DFT results

Q: What does r2SCAN meta-GGA give for Pr2SeS2 (space group No. 62) (temperature: 300, doping: 20)?
A: The electron m*_cond at n = 10²⁰ cm⁻³ and 300 K is 0.53 mₑ, the complexity factor N_v*K* at an electron doping level of 10²⁰ cm⁻³ and T = 300 K is 0.9, the maximum n-type power factor at room temperature (τ = 10 fs) is 2.9 μW/(cm K²), the n-type PF_max (best axis, 300 K, τ = 10 fs) is 3.4 μW/(cm K²), the ratio of the maximum n-type power factor along the best axis to the worst-axis power factor at the same carrier concentration and 300 K is 1.4 and the transport effective mass of holes for p = 10²⁰ cm⁻³ at room temperature is 1.07 mₑ.

Task: estimate the r2SCAN with spin-orbit coupling result for NbPtAl (space group No. 216) (temperature: 300, doping: 20).
Answer: electron m*_cond at n = 10²⁰ cm⁻³ and 300 K 0.20 mₑ, maximum n-type power factor at room temperature (τ = 10 fs) 6.1 μW/(cm K²), n-type PF_max (best axis, 300 K, τ = 10 fs) 6.1 μW/(cm K²), transport effective mass of holes for p = 10²⁰ cm⁻³ at room temperature 0.30 mₑ, peak thermoelectric power factor (PF) for holes at room temperature with a constant relaxation time of 10 fs 23.6 μW/(cm K²) and best-axis power factor S²σ at optimal hole doping at room temperature for a relaxation time of 10 fs 23.6 μW/(cm K²)